- GaH12In3 [R-3m]: PBEsol+D3 mean electron effective mass 0.27 m_e